Computed values

| Crystal | System | Theory | Average Born effective charge of Zr [e] | Average Born effective charge of O [e] |
|---|---|---|---|---|
| tetragonal (P42/nmc) ZrO2 | clamped to the polar phase's (011) plane at +1% biaxial strain, in its own lowest orientation | r2SCAN+rVV10 | 5.41 | -2.71 |